intermetallic YMgAl4 in #164 by r²SCAN -> 450 nm reflectance 70 %, 550 nm reflectance 67 %, 633 nm reflectance 65 %, 650 nm reflectance 66 %
SrCaZnSbP in Cmc21 by r²SCAN+rVV10 -> average QTAIM atomic volume of Sr 19.6 Å³, average QTAIM atomic volume of Ca 15.2 Å³, average QTAIM atomic volume of Zn 18.8 Å³, average QTAIM atomic volume of Sb 46.1 Å³, average QTAIM atomic volume of P 35.7 Å³
NbSeO5 in P1 by r²SCAN+rVV10 shifted to the HSE06 gap -> n(589 nm) at 28° from the b axis 1.95, real part of the refractive index at 589 nm with the electric field 33° off the a axis 2.10, n at 589 nm along the indicatrix axis 6° from the crystallographic c axis 2.25
Sc4CuS2 (scandium copper sulfide) in #63 by r²SCAN -> per-atom electron population of the occupied Sc(3d) states 1.9, Sc 3d-band center vs. EF (occupied states) -2.14 eV, per-atom electron population of the occupied Cu(3d) states 9.7, Cu 3d-band center vs. EF (occupied states) -3.23 eV, per-atom electron population of the occupied S(3p) states 4.7, S 3p-band center vs. EF (occupied states) -5.39 eV
Na2CaUO4 (sodium calcium uranium oxide) in #10 by r²SCAN+U -> magnitude of the spin contribution to the uranium magnetic moment in the presence of SOC 1.54 μ_B, net spin moment with SOC 1.92 μB per formula unit
intermetallic VMoAl in #156 by r²SCAN -> enthalpy of formation -0.26 eV per atom
intermetallic BaPt4In6 in #187 by r²SCAN -> Pt–In nearest-neighbor distance 2.73 angstrom, Ba–In nearest-neighbor distance 3.48 angstrom
VIr5Ga4 in P4/mmm by r²SCAN -> principal component of the electric field gradient at the vanadium site 0.69 ×10²¹ V/m², electric field gradient asymmetry η at the vanadium nucleus 0.19, magnitude of the V quadrupole coupling constant 0.867 MHz, max. NQR freq. (V) 0.185 MHz
(H3O)Nd(SO4)2 in P21/c by r²SCAN+rVV10 -> per-atom electron population of the occupied Nd(5d) states 1.1, neodymium 5d band centre (filled states only, valence band top at zero) -3.98 eV, per-atom electron population of the occupied H(1s) states 0.4, hydrogen 1s band centre (filled states only, valence band top at zero) -8.52 eV, per-atom electron population of the occupied S(3p) states 1.2, sulfur 3p band centre (filled states only, valence band top at zero) -6.04 eV
MnVSb2O8 in #65 by r²SCAN+U -> conduction-band effective mass 4.80 mₑ
intermetallic Sc2RhGa in #123 by r²SCAN -> per-atom electron population of the occupied Ga(4p) states 2.6, Ga 4p-band center vs. EF (occupied states) -2.55 eV
intermetallic LaTiNbIr2 in #119 by r²SCAN -> principal component of the electric field gradient at the lanthanum site 7.98 ×10²¹ V/m², electric field gradient asymmetry η at the lanthanum nucleus 0.00, magnitude of the La quadrupole coupling constant 39.8 MHz, max. NQR freq. (La) 8.52 MHz, principal component of the electric field gradient at the titanium site 4.71 ×10²¹ V/m², electric field gradient asymmetry η at the titanium nucleus 0.00